Simulation summary

1. β-Si₃N₄ (No. 176), complex of interstitial H and a substitutional P impurity at the Si site, defect charge of -2: r2SCAN meta-GGA Bader charge of one N atom 1.6 Å from the defect center -2.17 e, Bader charge of one N atom 1.7 Å from the defect center -2.20 e, Bader charge of one N atom 2.0 Å from the defect center -2.21 e, Bader charge of one N atom 2.1 Å from the defect center -2.05 e, Si Bader charge (mean of 2 atoms, 2.8 Å from defect centre) 3.05 e, Bader charge of one Si atom 2.9 Å from the defect center 3.08 e
2. wurtzite AlN (No. 186), complex of an Al monovacancy and a substitutional B impurity at the Al site, defect charge of -3: r2SCAN meta-GGA Bader charge of one N atom 1.1 Å from the defect center -2.29 e, N Bader charge (mean of 2 atoms, 2.3 Å from defect centre) -2.32 e, Al Bader charge (mean of 2 atoms, 2.5 Å from defect centre) 2.40 e, Al Bader charge (mean of 2 atoms, 2.6 Å from defect centre) 2.39 e, Bader charge of one N atom 2.6 Å from the defect center -2.32 e, Bader charge of one N atom 2.8 Å from the defect center -2.35 e